| formula | symmetry | case | theory | energy of a vacancy of Te in a face [eV] |
|---|---|---|---|---|
| Bi3SbTe6 | R-3m | - | r2SCAN+D4 | 1.67 |
| Ho2SrTe4 | R-3m | element: Te | r2SCAN+rVV10 | 3.89 |
| Y2MgTe4 | R-3m | element: Te | r2SCAN+rVV10 | 3.69 |
| CaLu2Te6Zr | Fdd2 | - | r2SCAN+rVV10 | 2.59 |
| Ca2Te5Y2 | P-3m1 | element: Te | r2SCAN+rVV10 | 3.72 |
| AlTe | P63/mmc | element: Te | r2SCAN+rVV10 | 3.26 |
| AlGeTe | R-3m | element: Te | r2SCAN+rVV10 | 3.32 |
| ThTe2 (thorium ditelluride) | P-3m1 | element: Te | r2SCAN+D4 | 4.11 |
| Al2GeSiTe2 | P-3m1 | element: Te | r2SCAN+D4 | 3.23 |